DFT results

When VTi<sub>2</sub>CrN<sub>4</sub> (space group I-4m2) is calculated with r²SCAN, the crystallographic density D<sub>x</sub> is 5.72 g cm⁻³, the decomposition energy (negative if stable) is 38 meV/atom, the atomization energy per atom is 6.07 eV per atom and the density of states at the Fermi energy is 0.33 per eV per atom.

We ran r²SCAN on PtCaSi (space group P2<sub>1</sub>3) and found that its crystallographic density D<sub>x</sub> is 6.85 g cm⁻³, its decomposition energy (negative if stable) is -34 meV/atom, its atomization energy per atom is 5.22 eV per atom and its density of states at the Fermi energy is 0.18 per eV per atom.

When NH<sub>4</sub>In<sub>4</sub>I<sub>5</sub> (space group P-4) is calculated with r2SCAN+rVV10, the crystallographic density D<sub>x</sub> is 4.99 g cm⁻³ and the atomization energy per atom is 2.76 eV per atom.

When Mo<sub>7</sub>Ta<sub>10</sub>S<sub>2</sub> (space group I4/mmm) is calculated with r2SCAN+rVV10, the crystallographic density D<sub>x</sub> is 13.42 g cm⁻³, the decomposition energy (negative if stable) is 27 meV/atom, the atomization energy per atom is 7.28 eV per atom and the density of states at the Fermi energy is 0.59 per eV per atom.

When CaTi3O5 (space group P21/m) is calculated with r2SCAN+U, the crystallographic density D<sub>x</sub> is 4.39 g cm⁻³ and the decomposition energy (negative if stable) is 47 meV/atom.

We ran r2SCAN+rVV10 on BaSiB<sub>2</sub>O<sub>6</sub> (space group R-3) and found that its crystallographic density D<sub>x</sub> is 4.31 g cm⁻³, its decomposition energy (negative if stable) is 94 meV/atom and its atomization energy per atom is 6.57 eV per atom.

We ran r²SCAN on NbTaN<sub>2</sub> (space group P-6m2) and found that its crystallographic density D<sub>x</sub> is 11.58 g cm⁻³, its decomposition energy (negative if stable) is 16 meV/atom, its atomization energy per atom is 7.33 eV per atom and its density of states at the Fermi energy is 0.04 per eV per atom.

We ran r²SCAN on CaY4AgAlBi (space group Ima2) and found that its crystallographic density D<sub>x</sub> is 5.52 g cm⁻³, its decomposition energy (negative if stable) is 34 meV/atom, its atomization energy per atom is 3.92 eV per atom and its density of states at the Fermi energy is 0.64 per eV per atom.

When SrMg2As2 (space group P-3m1) is calculated with r²SCAN, the crystallographic density D<sub>x</sub> is 3.79 g cm⁻³, the decomposition energy (negative if stable) is -125 meV/atom and the atomization energy per atom is 3.35 eV per atom.

When WV<sub>15</sub>Mg<sub>31</sub>CuO<sub>72</sub> (space group P3) is calculated with r²SCAN, the crystallographic density D<sub>x</sub> is 4.05 g cm⁻³, the decomposition energy (negative if stable) is 68 meV/atom and the atomization energy per atom is 5.58 eV per atom.

We ran r²SCAN on In<sub>2</sub>Pt<sub>2</sub>YLi<sub>3</sub> (space group R-3m) and found that its crystallographic density D<sub>x</sub> is 8.07 g cm⁻³, its atomization energy per atom is 3.84 eV per atom and its density of states at the Fermi energy is 0.376 per eV per atom.

When Al2SnO4 (space group Ama2) is calculated with r²SCAN, the crystallographic density D<sub>x</sub> is 3.99 g cm⁻³, the decomposition energy (negative if stable) is 79 meV/atom and the atomization energy per atom is 5.79 eV per atom.